First-principles data

a ZrSe2/WTeSe van der Waals heterostructure was studied in r²SCAN+rVV10 with HSE06 band edges (remark: this method failed a lab check: barrier for holes), where its valence band discontinuity ΔEv (positive if higher in WTeSe) equals 0.530 eV.
Within r²SCAN+rVV10 with HSE06 band edges, a BiOCl/BiOBr van der Waals heterostructure (remark: this method failed a lab check: barrier for holes) is found to have a valence band discontinuity ΔEv (positive if higher in BiOBr) of 0.370 eV.